Simulation summary

Si(100)-(2×1) with H-Si-Si-H surface dimers (one H per dimer atom), reaction Si-H* + MoOCl4 → Si-Cl* + MoHOCl3, supercell area 1.18 nm², p<sub>gas</sub> = 10 Pa by transition-state theory on r2SCAN+rVV10 (remark: this method missed its lab check on sticking probabilities) → log k<sub>b</sub> (base 10, backward reaction, s⁻¹) at 250 °C 5.9, log10 of the fraction of impinging molecules that react at 250 °C -6.2
clean TiN (100) facet, reaction [C3H3N2]* + Ru(tmm)(CO)3 → [C3H3N2]Ru(tmm)(CO)2* + CO (Ru(tmm)(CO)3 = tricarbonyl(trimethylenemethane)ruthenium) at a full inhibitor layer of imidazole (bound by imidazole → C3H3N2* + ½ H2; 3.9 per nm²), supercell area 1.78 nm², p<sub>gas</sub> = 10 Pa by transition-state theory on r2SCAN+rVV10 (remark: not checked against measurements; a higher saddle may lie on the way; from a constrained structure, not a true saddle; its electronic state is in doubt; other bonds change too; the top may be a constrained point on the way into the layer; with estimated vibrations) → log k<sub>b</sub> (base 10, backward reaction, s⁻¹) at 250 °C 4.8, log10 of the fraction of impinging molecules that react at 250 °C -15.8
bare ruthenium(0001), reaction C7H18NSi* + H2O → SiMe3(NEt2) + OH* at a full inhibitor layer of (diethylamino)trimethylsilane (bound by SiMe3(NEt2) → SiC7H18N* + ½ H2; 1.9 per nm²), supercell area 1.57 nm², p<sub>gas</sub> = 10 Pa by transition-state theory on optB88-vdW//r2SCAN+rVV10 (remark: r2SCAN+rVV10 missed its lab check on layers' densities and losses) → log k<sub>b</sub> (base 10, backward reaction, s⁻¹) at 250 °C -0.3, log10 of the fraction of impinging molecules that react at 250 °C -9.1
bare Mo(110), reaction MoF6 → MoF5* + F* at a full inhibitor layer of 3-hexyne (bound by hexyne → C6H9* + ½ H2; 3.3 per nm²), 1.54 nm² cell, gas at 10 Pa by transition-state theory on optB88-vdW//r2SCAN+rVV10 (remark: not checked against measurements; from a constrained structure, not a true saddle; the rate leaves out the wait in a deeper state, so may be far too fast; the top may be a constrained point on the way into the layer; with estimated vibrations) → log k<sub>b</sub> (base 10, backward reaction, s⁻¹) at 400 °C 2.7
bare copper(111), reaction HfCp(NMe2)3 → C11H22HfN3* + H* (by C-H scission; HfCp(NMe2)3 = (cyclopentadienyl)tris(dimethylamido)hafnium) at a full inhibitor layer of (dimethylamino)dimethyl(octyl)silane (bound by SiMe2(nOct)(NMe2) → SiC12H28N* + ½ H2; 1.3 per nm²), supercell area 1.48 nm², p<sub>gas</sub> = 10 Pa by transition-state theory on r2SCAN+rVV10 (remark: not checked against measurements; a product has no bond to the surface, and might desorb; the inhibitors move aside, over an unknown barrier; with estimated vibrations) → log k<sub>b</sub> (base 10, backward reaction, s⁻¹) at 250 °C 10.5
bare W(110), reaction [C6H6N]* + HfCp2Me2 → Me* + [C6H6N]Hf(C5H5)2Me* (HfCp2Me2 = bis(cyclopentadienyl)dimethylhafnium) at a full inhibitor layer of aniline (bound by aniline → C6H6N* + ½ H2; 2.7 per nm²), 1.48 nm² cell, gas at 10 Pa by transition-state theory on r2SCAN+rVV10 (remark: not checked against measurements; from a constrained structure, not a true saddle; with estimated vibrations) → log k<sub>b</sub> (base 10, backward reaction, s⁻¹) at 250 °C 9.8
a-HfO<sub>2</sub> with a surface OH coverage of 6.7 per nm², reaction Hf(NEtMe)4 → HfC12H32N4(H)* (in which the surface's O-H bond parts, with what it took from the surface in brackets; Hf(NEtMe)4 = tetrakis(ethylmethylamido)hafnium) at a full inhibitor layer of trimethoxy(propyl)silane (bound by Si(nPr)(OMe)3 + H* → SiC5H13O2* + CH4O; 2.5 per nm²), supercell area 1.19 nm², p<sub>gas</sub> = 10 Pa by transition-state theory on rev-vdW-DF2//r2SCAN+rVV10 (remark: not checked against measurements; an unconfirmed saddle; one patch of a glass that a learned potential made; other bonds change too; with estimated vibrations) → log k<sub>b</sub> (base 10, backward reaction, s⁻¹) at 250 °C 1.5